First-principles data

amorphous multicomponent oxide with In, Ga and Zn cations in a mole ratio of 4:1:1, Zn atom (neighbours O at 1.86, 1.93, 1.97 and 2.24 Å; nearest metal Zn at 2.99 Å; 4.04 Å from the defect) at interstitial H (charge 0; as H on metal; nearest metals Zn at 1.8 Å, Zn at 2.3 Å, Zn at 2.3 Å, Ga at 2.3 Å and Ga at 2.5 Å) / r²SCAN (remark: a learned potential made the glass; the structure isn't a minimum in HSE06; this form is never the stable one in HSE06) / s contribution to the local spin moment in the PAW sphere -0.001 electrons / atomic p spin population (PAW sphere) 0.004 electrons / d-orbital spin population in the atom's PAW sphere 0.009 electrons
monoclinic (P21/c) ZrO2 with Lu on 3.12% of the cation sites and Nb on 3.12% of the cation sites, stress-free, one quasi-random Zr30LuNbO64 cell / LDA (remark: not checked against measurements) / energy above the polar orthorhombic phase (Pca2_1) -38.4 meV per formula unit
zinc-blende indium phosphide (F-43m, no. 216), O_i center, charge 0, atom: O with 1 P at 1.58 Å and 1 In at 2.09 Å, part of the defect / HSE06 ΔSCF on r²SCAN geometries (remark: such values missed their lab check; one k-point can split like atoms by about 0.3 eV) / O 1s core-level shift with respect to O_P in the +1 charge state -0.60 eV
interstitial H in amorphous In-Ga-Zn oxide (In:Ga:Zn = 3:2:1), mean over 7 sites with 1 In + 1 Zn around the site, Fermi level at the conduction band minimum, against ½H2 / HSE06 (remark: a learned potential made the glass; not checked against measurements) / E_form at charge -1 (only hydride sites included at charge -1) 1.14 eV
amorphous In-Ga-Zn oxide (In:Ga:Zn = 2:1:1), O atom (bonded to 3 In and 1 Ga; 3.33 Å from the defect) at interstitial H (charge +1; as a hydroxyl; nearest metals In at 2.6 Å, Ga at 2.6 Å, In at 2.7 Å, Ga at 2.8 Å and In at 2.8 Å) / r²SCAN (remark: not checked against measurements; a learned potential made the glass; without the cell's charged background, about 0.2 eV higher per unit of positive charge; with the core hole its sign may differ) / initial-state O 1s core-level binding energy shift relative to the O average in the defect-free film 0.46 eV / initial-state O 1s core-level shift (CLS) from the same atom's binding energy in the pristine structure 0.06 eV
titanium monosilicide (Pnma, no. 62), randomly located titanium vacancy defects (V_Ti), 6.2 defects per 100 lattice sites, i.e. 12% of the Ti sublattice / r²SCAN on PBEsol geometries / N(EF) 0.49 states/(eV atom)
amorphous Al2O3 with 7.2 OH per nm², reaction [C3H4F3S]* + MoO2Cl2 → Cl* + [C3H4F3S]MoO2Cl at a full inhibitor layer of CF3C2H4SH (bound by CF3C2H4SH + OH* → C3H4SF3* + H2O; 2.7 per nm²), 1.11 nm² cell, gas at 10 Pa / transition-state theory on ωB97M-V//r²SCAN+rVV10 (remark: not checked against measurements; no saddle was found; one patch of a glass that a learned potential made; the products lie above the transition state; the slab has a lower form; with estimated vibrations) / log10 of the reactive sticking probability at 400 °C 0.0
gaseous Cu(hfac)2(C2H4), hfac: hexafluoroacetylacetonato / PBE0-D3(BJ) / shortest center-to-ligand Cu-O distance 1.922 Å / longest center-to-ligand Cu-O distance 1.926 Å / R(Cu-C), central atom-ligand 2.869 Å / IAO partial charge of the central Cu atom 1.31 e / Bader partial charge on the Cu centre 1.28 e
gaseous ReCl2⁺, quintet, cation of: rhenium dichloride / ωB97X-D3(BJ) / Hirshfeld charge of the rhenium atom 0.83 e / Hirshfeld charge on each Cl atom 0.08 e / Hirshfeld spin population on the Re atom 3.55 / Hirshfeld atomic spin population of each Cl 0.23
gas-phase unimolecular decomposition of the Fe(NO)2 cation to the Fe(NO) cation and neutral NO / ωB97M-V//ωB97X-D3(BJ) (remark: not checked against measurements; unsure, as CCSD(T) disagrees; spin-contaminated) / D(0 K) 1.42 eV
c-boron nitride, Cl_N center, q = +1, 1 unpaired spin / r²SCAN / chlorine–boron distance for the 3 closest boron neighbors 1.83 Å / Cl–B bond-stretching stiffness for each of the 3 B atoms closest to Cl 7.3 eV/Å² / 4th shortest Cl–B interatomic distance 2.14 Å / k_stretch(Cl–B) for the 4th nearest B 3.6 eV/Å²
gas-phase ligand exchange between RhCl(CO)2 and AlH(CH3)2 to form RhH(CO)2 and Al(CH3)2Cl / transition-state theory with Eckart tunneling on r²SCAN-D4//ωB97X-D3(BJ) (remark: not checked against measurements; in ωB97M-V at 300 °C it's limited by collisions, so only an upper bound; overstated, as the saddle lies below the reactants; the pair may be trapped as a complex) / log10 of the high-pressure-limit rate constant (cm³ molecule⁻¹ s⁻¹) at 100 °C -9.5 / log10 of the high-pressure-limit rate constant (cm³ molecule⁻¹ s⁻¹) at 200 °C -9.4 / log10 of the high-pressure-limit rate constant (cm³ molecule⁻¹ s⁻¹) at 300 °C -9.4 / log10 of the high-pressure-limit rate constant (cm³ molecule⁻¹ s⁻¹) at 400 °C -9.4
gas-phase reaction CoCp2 + NH3 → CoCp(NH2) + CpH / transition-state theory on r²SCAN-D4//PBE0-D3(BJ) (remark: not checked against measurements; the saddle lies below the separated products; a ground state's spin is unsure; the products need a change of spin; the barrier from the reactants' complex may be much higher) / decadic logarithm of the rate per molecule (s⁻¹) at T = 200 °C with 100 Pa of the co-reactant -10.3 / decadic logarithm of the rate per molecule (s⁻¹) at T = 300 °C with 100 Pa of the co-reactant -8.0 / decadic logarithm of the rate per molecule (s⁻¹) at T = 400 °C with 100 Pa of the co-reactant -6.4
Rh2Si (Pnma, no. 62), at stoichiometry / RPBE + transition-state theory with r²SCAN vibrations (remark: the same calculation in r2SCAN missed its lab check on diffusion in compounds; a lower path may exist) / Ea of the formula-unit net-transport diffusivity (not tracer) at 300 °C, ∥ a 3.80 eV / log10 Da of whole formula units (Da in cm²/s, net transport along a, not tracer) at 100 °C -50.6 / log10 Da of whole formula units (Da in cm²/s, net transport along a, not tracer) at 300 °C -32.8 / log10 Da of whole formula units (Da in cm²/s, net transport along a, not tracer) at 400 °C -27.8
Al(C2H5)2F on Al-terminated Al3Ta(110) / RPBE//rev-vdW-DF2 (remark: the same calculation in rev-vdW-DF2 missed its lab check) / E_ads (negative if bound) -0.67 eV / formation energy relative to Al(s), CH4(g), HF(g) and H2(g) 1.26 eV
a-SiO2 surface, OH coverage 4.1 nm⁻², etch step (*O)3Si(OH) + HCl(g) → (*O)2SiCl(OH) + *OH (HCl breaking the Si-O back bond), one Si at the site coordinated before the step to O at 1.60, 1.63, 1.64 and 1.64 Å, 1.45 nm² simulation cell / r²SCAN+rVV10 (remark: one patch of a glass that a learned potential made; one site of one small amorphous model; the surface is metastable, as it has a lower form) / zero-point vibrational energy correction to the barrier from the adsorbed state 0.02 eV / zero-point vibrational energy correction to the TS energy, with separated reactants as the zero of energy 0.07 eV / zero-point energy contribution to the adsorption energy prior to reaction 0.05 eV / ZPVE correction to ΔE_rxn (product relative to separated reactants) 0.13 eV
Ni(CO)3* → Ni(CO)2* + CO* on Ni/Si-terminated NiSi(111) / harmonic transition-state theory on RPBE//rev-vdW-DF2 / log10(kf/s⁻¹) at 200 °C 12.6 / log10(kf/s⁻¹) at 300 °C 12.5 / log10(kf/s⁻¹) at 400 °C 12.5 / log10 of the backward rate constant in site⁻¹ s⁻¹ at 300 °C and unit coverages 7.5
gas-phase reaction TiMe4 + NH3 → TiMe3(NH2) + CH4 / ωB97M(2)//PBE0-D3(BJ) (remark: not checked against measurements; the barrier from the reactants' complex may be much higher) / ΔH^‡ at 298 K for one step, referenced to isolated reactants 52.4 kJ mol⁻¹
a-Ga2O3, Ga atom (bonded to 4 O; 3.36 Å from the defect) at an O vacancy (charge 0; the missing O was bonded to 3 Ga; nearest metals Ga at 1.6 Å, Ga at 1.6 Å, Ga at 1.9 Å, Ga at 3.4 Å and Ga at 3.5 Å) / HSE06 on r²SCAN geometries (remark: such values missed their lab check; a learned potential made the glass) / ⁷¹Ga quadrupolar coupling constant C_Q -8.9 MHz
the aqueous cleavage of the Si-Si bond of Si(SiH3)2(OH)-SiH3 (a cluster model of silicon) by water, 4 further explicit waters, in pure water, associative path / LC-ωPBE-D3(BJ)/SMD//B3LYP-D4 (remark: this method missed its lab check; in ωB97M-V/SMD it lies below a neighboring minimum, so is no barrier from that side) / TS2 free energy referenced to the free reactants (H-transfer step, T = 25 °C) 104.6 kJ mol⁻¹ / Gibbs free energy of the fourth transition state (2 H transfers) relative to the separated reactants at 25 °C 104.4 kJ mol⁻¹
Si0.5Ge0.5(100) with each Si–Ge dimer capped by OH at Si and H at Ge, alternating sides along the row, etch step (*Ge)(*GeH)(*Si)Si(OH) + H2O(g) + H2O(g) → (*Ge)(*GeH)Si(OH)2 + *SiH + H2O(g) (H2O breaking the Si-Si back bond, with a second H2O as the proton's relay), initial d(Si–O) = 1.66 Å, d(Si–Si) = 2.36 Å, d(Si–Ge) = 2.40 and 2.47 Å at the reacting Si, 2.36 Å bond cleaved, 1.22 nm² supercell / RPBE//r²SCAN+rVV10 (remark: not checked against measurements; one random arrangement of the alloy) / pre-reaction coadsorption energy of the two molecules (negative values indicate binding) -0.60 eV / reaction energy from separated reactants to separated products 0.00 eV / E(separated products) − E(separated reactants) at the best site found -0.10 eV / E(adsorbed products) − E(separated reactants) 0.01 eV / energy required to desorb the volatile reaction product -0.01 eV
silicon carbide (P6_3mc, no. 186), mode I cleavage on (0001), Si/C-terminated surface pair of 4H, formed by parting adjacent atomic layers originally 1.89 Å apart / PBEsol on rescaled r²SCAN geometries (remark: not checked against measurements; may depend on the slab's thickness) / ideal work of separation to form two surfaces relaxed with (1×1) periodicity 7.40 J/m^2 / ideal work of separation W_sep to create two unrelaxed surfaces 7.90 J/m^2
Lu-doped wurtzite AlN with Lu on 33.3% of cation sites, (0001) film, +2% biaxial strain, one Al32Lu16N48 SQS, single-domain / r²SCAN+rVV10 / clamped-ion term e33^(0) -0.35 C m⁻² / e33, ionic part 3.04 C m⁻² / clamped-ion elastic stiffness C33 349 GPa
hydroxylated (0001) slab of wurtzite ZnO (bridging OH: 5.6 nm⁻²), surface O atom (bonded to H and Zn, and to In of the adsorbate; donating an H bond to O; 0.6 Å above the adsorbate-free surface's top heavy atom) beside the adsorbed product of the step O-InMe2* + H2O → O-InMe(OH)* + CH4 (earlier: InMe3 binds at O-H and loses Me as CH4), coverage = 0.92/nm2 / r²SCAN ΔSCF on r²SCAN+rVV10 geometries (remark: its lab check passed, but had no case like this; the slab has an unscreened polarization field; the product may have lower forms) / relaxation contribution to the O 1s chemical shift with respect to the substrate peak 1.01 eV